aqueous Si–Si hydrolysis of the silicon model cluster Si(SiH3)(OH)2–SiH3 (4 further explicit waters, in pure water, direct path with no adduct) was studied in LC-ωPBE-D3(BJ)/SMD//B3LYP-D4 (remark: this method missed its lab check; in ωB97M-V/SMD it lies below a neighboring minimum, so is no barrier from that side), where its ΔG(separated reactants → TS2) at 25 °C (H transfer) equals 83.4 kJ mol⁻¹.
the first transition state in the aqueous cleavage of the Si-Ge bond of SiH2(OH)-GeH3 (a cluster model of SiGe) by F⁻ with NH4⁺ (3 further explicit waters, etchant at 1 mol/L, its parts already together, associative path; at this point: Si-F forms) was studied in B3LYP-D4/C-PCM, where its Si–Ge distance to the leaving group equals 2.393 Å, its abs(ν_imag) equals 115 1/cm, its incipient Si–F bond length equals 2.156 Å and its angle θ between the incipient bond and the bond to the leaving group (LG) equals 86 deg.
A Ga atom (with a share of the trapped electrons; neighbours O at 1.87, 1.88 and 2.03 Å; H at 1.99 Å; nearest metal Zn at 2.40 Å; 1.72 Å from the defect) at an O vacancy holding one H (charge -1; as H on metal; the missing O was bonded to 2 Ga and 1 Zn; nearest metals Ga at 1.7 Å, Ga at 2.0 Å, Zn at 2.2 Å, Ga at 3.6 Å and Ga at 3.6 Å) in amorphous Ga-Zn-O with Ga:Zn = 1:1 was studied in r²SCAN ΔSCF (remark: not checked against measurements; a learned potential made the glass; metals trap two of the electrons; without the cell's charged background, about 0.2 eV higher per unit of positive charge), where its EB(Ga 2p) − ⟨EB(Ga 2p, defect-free film)⟩ equals -0.54 eV.
Pd interstitial migration in zirconium (P63/mmc) was studied in RPBE on r²SCAN geometries (remark: not checked against measurements; activation energies built on it missed their lab check), where its migration energy for three-dimensional diffusion equals 0.11 eV.
Within PBEsol ΔSCF on HSE06 geometries, an O atom (bonded to 2 Al at 1.75 to 1.76 Å and 1 Hf at 2.11 Å; 2.4 Å from the defect's centre; 0.9 Å into the amorphous Al2O3 from the interface) at interstitial H (charge -1; 0.1 Å into the amorphous HfO2 from the interface) in a stack of amorphous HfO2 on amorphous Al2O3 (remark: atoms' shifts narrowly missed their lab check; one small model of the interface; includes a wider rearrangement of the stack) is found to have an O 1s chemical shift from the average binding energy in the bulk-like region of the amorphous Al2O3 in the absence of the defect of 0.12 eV, an initial-state contribution to the O 1s core-level shift relative to the mean line position inside defect-free amorphous Al2O3 of 0.21 eV and a final-state term in ΔEB(O 1s), taking the interior mean of the defect-free amorphous Al2O3 as zero of -0.09 eV.
Within DD-PBE0 on HSE06 geometries, S on N's site next to a vacancy of N in wurtzite GaN (P63mc) (charge +1, spin 1/2, about C1 symmetry, nucleus: N with 4 Ga at 1.93 to 1.95 Å, 1.93 Å from the atom with the most spin) is found to have an isotropic hyperfine parameter A_iso of ¹⁴N of 24.2 MHz, an axial part b of the ¹⁴N hyperfine interaction (A∥ = a_iso + 2b) of 2.90 MHz, a CQ(¹⁴N) of 0.27 MHz and a Voronoi atomic spin population ρ of 0.064 electrons.
Within ωB97M-V/C-PCM//B3LYP-D4, cleavage of Si-O in Si(CH2CH2CF3)(OH)2-OSiH3 by HF in water, Si(CH2CH2CF3)(OH)2-OSiH3 being a cluster model of either a low-k film or a silane monolayer (3 further explicit waters, etchant at 1 mol/L, associative path) (remark: this method missed its lab check) is found to have a free energy of the pre-reaction complex with respect to the isolated reactants at 25 °C of 28.4 kJ mol⁻¹, a ΔG at 25 °C from the separated reactants to the first transition state (Si–F bond formation with hydrogen transfer) of 71.2 kJ mol⁻¹, a free-energy difference at 25 °C (first intermediate, an adduct, minus separated reactants) of 63.8 kJ mol⁻¹, a G_rel of intermediate 2 (adduct, 25 °C, reference: reactants at infinite separation) of 48.3 kJ mol⁻¹ and a relative free energy of the product complex (PC) at 25 °C, with the sum of the isolated reactants set to zero of 15.9 kJ mol⁻¹.
an Mo atom inserted into amorphous Ge2As3Se5 (charge +2, Fermi level at mid-gap, mean over cells' lowest sites) was studied in HSE06 on r²SCAN geometries (remark: not checked against measurements; a learned potential made the glass; the guest binds to a flaw of the glass in some cells), where its E_sol (ref. free Mo atom) equals -4.01 eV.